DFT results

crystal, symmetry, theory, result
Np1 S6 Sr2 Zr1, P21/c, r²SCAN+rVV10, average QTAIM atomic volume of Sr 18.9 Å^3; average QTAIM atomic volume of Np 18.7 Å^3; average QTAIM atomic volume of Zr 12.4 Å^3; average QTAIM atomic volume of S 29.7 Å^3
Mn1 S6 Ti2, P-3m1, r²SCAN+rVV10, average QTAIM atomic volume of Mn 9.0 Å^3; average QTAIM atomic volume of Ti 8.6 Å^3; average QTAIM atomic volume of S 24.0 Å^3
Cr1 Ir1 O6 Zn1, P42nm, r²SCAN, average QTAIM atomic volume of Zn 8.1 Å^3; average QTAIM atomic volume of Cr 6.8 Å^3; average QTAIM atomic volume of Ir 10.6 Å^3; average QTAIM atomic volume of O 11.0 Å^3
O2 Te1, C2/c, r²SCAN+rVV10, average QTAIM atomic volume of Te 17.9 Å^3; average QTAIM atomic volume of O 14.0 Å^3
Cu3 Pd2 Pt2, C2/m, r²SCAN, average QTAIM atomic volume of Pd 14.4 Å^3; average QTAIM atomic volume of Pt 17.2 Å^3; average QTAIM atomic volume of Cu 10.7 Å^3
As1 Ba1 Ir1, P213, r²SCAN+rVV10, average QTAIM atomic volume of Ba 26.0 Å^3; average QTAIM atomic volume of Ir 26.2 Å^3; average QTAIM atomic volume of As 21.8 Å^3
orthorhombic SrPbO3, -, r²SCAN, average QTAIM atomic volume of Sr 16.6 Å^3; average QTAIM atomic volume of Pb 13.7 Å^3; average QTAIM atomic volume of O 14.5 Å^3
Ga1 La1 O8 P2, P-3, r²SCAN, average QTAIM atomic volume of La 18.1 Å^3; average QTAIM atomic volume of Ga 6.6 Å^3; average QTAIM atomic volume of P 2.7 Å^3; average QTAIM atomic volume of O 14.0 Å^3
Ag3 Al1 La1, I4mm, r²SCAN, average QTAIM atomic volume of La 23.9 Å^3; average QTAIM atomic volume of Ag 24.3 Å^3; average QTAIM atomic volume of Al 13.0 Å^3
Bi2 Br1 Dy1 O4, P4/mmm, r²SCAN, average QTAIM atomic volume of Dy 13.0 Å^3; average QTAIM atomic volume of Bi 20.2 Å^3; average QTAIM atomic volume of O 13.2 Å^3; average QTAIM atomic volume of Br 32.8 Å^3
Cu1 In2 Mg6, P-62m, r²SCAN, average QTAIM atomic volume of Mg 8.2 Å^3; average QTAIM atomic volume of Cu 44.6 Å^3; average QTAIM atomic volume of In 47.5 Å^3
C4 Ni13 Yb4, Cmmm, r²SCAN, average QTAIM atomic volume of Yb 14.3 Å^3; average QTAIM atomic volume of Ni 13.0 Å^3; average QTAIM atomic volume of C 9.4 Å^3
Ca2Ni4CuGe3, P-4m2, r²SCAN, average QTAIM atomic volume of Ca 12.9 Å^3; average QTAIM atomic volume of Ni 15.3 Å^3; average QTAIM atomic volume of Cu 14.7 Å^3; average QTAIM atomic volume of Ge 18.9 Å^3
Ag2 Al1 Cu1, P4mm, r²SCAN, average QTAIM atomic volume of Ag 18.0 Å^3; average QTAIM atomic volume of Cu 15.7 Å^3; average QTAIM atomic volume of Al 8.8 Å^3
B2 Ca1 Rh2, I4/mmm, r²SCAN, average QTAIM atomic volume of Ca 13.4 Å^3; average QTAIM atomic volume of Rh 17.9 Å^3; average QTAIM atomic volume of B 12.0 Å^3
DyIrSi, Pnma, r²SCAN, average QTAIM atomic volume of Dy 15.2 Å^3; average QTAIM atomic volume of Ir 23.5 Å^3; average QTAIM atomic volume of Si 14.6 Å^3
Fr1 O8 Rh1 S2, P-1, r²SCAN, average QTAIM atomic volume of Fr 41.4 Å^3; average QTAIM atomic volume of Rh 12.0 Å^3; average QTAIM atomic volume of S 3.5 Å^3; average QTAIM atomic volume of O 14.9 Å^3
Mn1 Ru3 V4, P4/mmm, r²SCAN, average QTAIM atomic volume of V 9.8 Å^3; average QTAIM atomic volume of Mn 14.1 Å^3; average QTAIM atomic volume of Ru 17.8 Å^3
Hg1 K2 S4 Ti1, I-4, r²SCAN+rVV10, average QTAIM atomic volume of K 22.2 Å^3; average QTAIM atomic volume of Hg 25.3 Å^3; average QTAIM atomic volume of Ti 10.4 Å^3; average QTAIM atomic volume of S 34.2 Å^3
Ga1 Se3 V1, P21/m, r²SCAN+rVV10, average QTAIM atomic volume of Ga 14.4 Å^3; average QTAIM atomic volume of V 10.8 Å^3; average QTAIM atomic volume of Se 30.0 Å^3
C8H15N3O3S, P-1, r²SCAN+rVV10, average QTAIM atomic volume of C 8.7 Å^3; average QTAIM atomic volume of H 5.8 Å^3; average QTAIM atomic volume of O 15.6 Å^3; average QTAIM atomic volume of N 11.4 Å^3; average QTAIM atomic volume of S 25.0 Å^3
O24 P6 Ti1 W3, P1, r²SCAN+U, average QTAIM atomic volume of Ti 6.6 Å^3; average QTAIM atomic volume of W 10.1 Å^3; average QTAIM atomic volume of P 2.7 Å^3; average QTAIM atomic volume of O 16.1 Å^3
Co1 Ru1 W1, Ima2, r²SCAN, average QTAIM atomic volume of W 14.0 Å^3; average QTAIM atomic volume of Co 10.6 Å^3; average QTAIM atomic volume of Ru 15.2 Å^3
Ca2In, P63/mmc, r²SCAN, average QTAIM atomic volume of Ca 17.6 Å^3; average QTAIM atomic volume of In 59.8 Å^3
Fe4 Nb1 Ta1, F-43m, r²SCAN, average QTAIM atomic volume of Ta 15.6 Å^3; average QTAIM atomic volume of Nb 14.7 Å^3; average QTAIM atomic volume of Fe 12.7 Å^3
C10H20O7, P-1, r²SCAN+rVV10, average QTAIM atomic volume of C 6.7 Å^3; average QTAIM atomic volume of H 4.6 Å^3; average QTAIM atomic volume of O 15.4 Å^3
Au1 Cu1 Pd3, C2/c, r²SCAN, average QTAIM atomic volume of Pd 15.2 Å^3; average QTAIM atomic volume of Cu 11.3 Å^3; average QTAIM atomic volume of Au 17.3 Å^3
Rh4 Sb3 Si1, Pm, r²SCAN, average QTAIM atomic volume of Rh 17.4 Å^3; average QTAIM atomic volume of Si 13.3 Å^3; average QTAIM atomic volume of Sb 19.0 Å^3
H1 Mn1 Ni1 O3, Cmc21, r²SCAN+U, average QTAIM atomic volume of Ni 8.6 Å^3; average QTAIM atomic volume of Mn 8.9 Å^3; average QTAIM atomic volume of O 12.1 Å^3; average QTAIM atomic volume of H 1.4 Å^3
Cu1 Mg1 Pd1 Zn1, F-43m, r²SCAN, average QTAIM atomic volume of Mg 5.3 Å^3; average QTAIM atomic volume of Pd 21.7 Å^3; average QTAIM atomic volume of Cu 16.2 Å^3; average QTAIM atomic volume of Zn 13.7 Å^3
Al1 Si2 Y5, I4/mcm, r²SCAN, average QTAIM atomic volume of Y 19.4 Å^3; average QTAIM atomic volume of Al 43.6 Å^3; average QTAIM atomic volume of Si 31.4 Å^3
La2Pt3CuP4, P-4m2, r²SCAN, average QTAIM atomic volume of La 20.0 Å^3; average QTAIM atomic volume of Pt 19.8 Å^3; average QTAIM atomic volume of Cu 12.9 Å^3; average QTAIM atomic volume of P 16.3 Å^3